Calculated properties

BaIn2PbO6 [R-3] by HISS -> lowest optical phonon frequency at Γ (imaginary shown as negative) 71.76 cm-1
kesterite-type copper zinc tin selenide by PET-OMat-S (machine-learned potential) -> lowest optical phonon frequency at Γ (imaginary shown as negative) 57.14 cm-1
La3YO [Pm-3m], at 2 GPa by DFT (PBEsol) -> lowest optical phonon frequency at Γ (imaginary shown as negative) 90.33 cm-1
RbK3Na2Sb2 [P3m1] by MACE-MPA-0 (machine-learned potential) -> lowest optical phonon frequency at Γ (imaginary shown as negative) 38.39 cm-1